diamond cubic Si, F_i-C_Si complex, 0 charge state, S = 1/2, symmetry close to Cs | r2SCAN on HSE06 geometries (remark: this charge is never the stable one; probably depends on the cell's size) | total net spin on carbon atoms: 0.03 electrons | total net spin on fluorine atoms: 0.02 electrons | total net spin on silicon atoms: 0.95 electrons
4H-SiC, V_C-Si_C complex, 4H, q = +1, S = 1/2, C(k)–C(k) sites, approx. C1 symmetry | HSE06 | total net spin on carbon atoms: 0.34 electrons | total net spin on silicon atoms: 0.66 electrons
monoclinic HfO2 (P21/c), F_i-C_O complex, charge state 0, total spin 1/2, O site with CN = 3 (avg. O–Hf 2.08 Å), point group ≈ C1 | r2SCAN on HSE06 geometries (remark: a lower, rearranged state exists) | total net spin on carbon atoms: 0.68 electrons | total net spin on fluorine atoms: 0.03 electrons | total net spin on hafnium atoms: 0.07 electrons | total net spin on oxygen atoms: 0.23 electrons
beta-Si3N4 (P63/m), O_i-C_N complex, defect charge 0, S = 1/2, N position (3 × Si, d_avg = 1.74 Å), ~Cs point symmetry | PBEsol on HSE06 geometries | total net spin on carbon atoms: 0.15 electrons | total net spin on nitrogen atoms: 0.18 electrons | total net spin on oxygen atoms: 0.55 electrons | total net spin on silicon atoms: 0.12 electrons
alpha-quartz SiO2 (P3221), C_O-C_O complex, q = +1, S = 1/2, approximately C1 symmetry | DD-PBE0 on HSE06 geometries (remark: this charge is never the stable one) | total net spin on carbon atoms: 0.58 electrons | total net spin on oxygen atoms: 0.13 electrons | total net spin on silicon atoms: 0.29 electrons
HfZrO4 (Pc), H_i-C_O complex, polar orthorhombic phase, alternating Hf/Zr (001) layers, charge state 0, S = 1/2, O site coordinated by 2 Hf and 1 Zr (average distance 2.11 Å), approximately C1 symmetry | PBEsol on HSE06 geometries (remark: this charge is never the stable one) | total net spin on carbon atoms: 0.60 electrons | total net spin on hydrogen atoms: 0.05 electrons | total net spin on hafnium atoms: 0.07 electrons | total net spin on oxygen atoms: 0.23 electrons | total net spin on zirconium atoms: 0.05 electrons
C (Fd-3m), Cl_C defect, charge +1, spin 1, about C2v symmetry | PBEsol on HSE06 geometries | total net spin on carbon atoms: 1.71 electrons | total net spin on chlorine atoms: 0.29 electrons